First-principles data

| Crystal | Space group | System | experimental value | Method | Remark | Result |
|---|---|---|---|---|---|---|
| AlIr3Y2 | R-3m | (01-12) slab, terminated by a half-occupied layer of IrAl over Y | - | r2SCAN meta-GGA | - | surface energy σ 1.76 J/m² |
| CdSnAsP | I212121 | O on P's site | - | HSE06 hybrid DFT | - | charge-state transition level (+/0) referenced to the VBM 0.75 eV; charge-state transition level (+/0) under the CBM 0.00 eV |
| RuFeO4 | P2_1/c | (10-1) slab, terminated by 2 O over FeRu, from the bulk band edges | - | HSE06 hybrid DFT | - | ionisation energy 8.19 eV |
| Zr2CuNaF11 | P-1 | (010) slab, terminated by CuF2 over F, from the bulk band edges | - | r2SCAN meta-GGA | - | electron affinity (EA) 6.63 eV |
| CoBiBa2O6 | I4/mmm | (101) slab, terminated by a half-occupied layer of Co over O | - | r2SCAN meta-GGA | - | surface energy σ 0.92 J/m² |
| NiAs-type barium oxide | P6_3/mmc | (10-10) slab, terminated by Ba over 2 O, from the bulk band edges | BaO (Fm-3m): ionisation energy = 5 eV (photoemission threshold) | HSE06 hybrid DFT | - | ionisation energy 2.35 eV |
| m-zirconia | - | Ge atom occupying a Zr lattice site | - | r²SCAN with HSE06 band edges | further charges may be stable | photoluminescence linewidth at room temperature for recombination of a valence-band hole with the defect in charge state -2 0.63 eV |
| SnBeAsP | I2_12_12_1 | Al atom occupying a Sn lattice site, optimal growth conditions for forming the defect | - | r²SCAN with HSE06 band edges | - | defect formation energy at mid-gap 0.10 eV |
| CdCu2SiTeSe3 | Cm | vacancy on the Te sublattice, optimal growth conditions for forming the defect | - | r²SCAN with HSE06 band edges | - | defect formation energy at mid-gap 1.87 eV |
| CaIn3Bi4 | C2/m | (001) surface, ending in Bi over In | - | r²SCAN+rVV10 | - | E_vac − EF 4.33 eV |
| Tl2MnF5·H2O | Cmcm | (010) slab, terminated by O over 2 H, 2 F, 2 Tl and Mn2F6 | - | r²SCAN+U+rVV10 | - | surface energy σ 0.40 J/m² |
| rhombohedral double perovskite BiBa2SbO6 | - | N atom occupying an O lattice site, optimal growth conditions for forming the defect | - | r²SCAN with HSE06 band edges | - | ΔEf(q = 0) with the Fermi energy at the VBM 3.43 eV; ΔEf(q = -1) with the Fermi energy at the VBM 4.20 eV |
| Fe1.5Cu1.5Sn | P6_3/mmc | random substitutional alloy | - | r2SCAN meta-GGA | - | site-averaged size of the atomic-sphere spin moment on iron 2.83 Bohr magnetons |
| SnPdCa | Pnma | (101) slab, terminated by Ca over Pd, Ca and Sn | - | r2SCAN meta-GGA | - | outward relaxation of surface Ca atoms relative to the slab center -0.09 angstrom |
| ZnHg2Se3 | Cc | Hg–Zn exchange defect, charge: 0 | - | r²SCAN+rVV10 | - | antisite pair formation energy (nearby sites) 0.06 eV |
| Al4BaS7 | Pmn2_1 | vacancy on the S sublattice, site 2a: 0 0.86 0.52 | - | r²SCAN with HSE06 band edges | further charges may be stable | charge-state transition level (2+/0) referenced to the VBM 1.69 eV; charge-state transition level (2+/0) under the CBM 2.47 eV |
| Al2GeSe | I-42d | V on Al's site | - | r²SCAN with HSE06 band edges | - | photoluminescence linewidth at room temperature for recombination of a valence-band hole with the defect in charge state -1 0.32 eV |
| C8H16FeN4Na2O4S2 | P21/c | (100) surface, ending in half a plane of Na over 2 H | - | r²SCAN+rVV10 | - | outward relaxation of surface Na atoms relative to the slab center -0.55 angstrom |
| Sc2TeSe2 | Immm | Br atom occupying a Se lattice site | - | HSE06 hybrid DFT | - | charge-state transition level (+/0) referenced to the VBM 1.32 eV; charge-state transition level (+/0) under the CBM 0.02 eV |
| ZrNbC2 | R-3m | (10-11) surface, ending in Zr over C | - | r2SCAN meta-GGA | - | E_vac − EF 3.00 eV |
| V4OF11 | P1 | (010) slab, terminated by 2 F over V2OF, from the bulk band edges | - | r²SCAN+U | - | electron affinity (EA) 6.25 eV |
| Ni3Mo2O11Se | P-1 | (010) slab, terminated by a half-occupied layer of O over Se | - | r²SCAN+U | - | mean tensile surface stress (τ11 + τ22)/2 1.3 N/m |
| silicon (Si) | - | substitutional B dopant | - | HSE06 hybrid DFT | - | μ_spin(q = -1) 0 Bohr magnetons |
| AuNi4Tb | F-43m | (110) slab, terminated by a half-occupied layer of Ni over TbNi2Au | - | r2SCAN meta-GGA | - | surface energy σ 1.89 J/m² |